WC run on Al2NiTa (space group #119), (100) face, slab thickness = 9.4 Å (remark: doubtful: it includes the strain energy of another functional's geometry) finished: surface energy = 2.00 J m⁻²
PBEsol run on BiYNa (space group #139), (100) face, slab thickness = 7.2 Å finished: work function φ = 3.35 eV
LDA run on PtCrTe2 (space group #164), (11-20) face, slab thickness = 8.3 Å finished: work function φ = 4.83 eV
HSE06 run on GaInPAs (space group #160), (11-20) face, slab thickness = 8.1 Å finished: calculated band gap Eg = 1.83 eV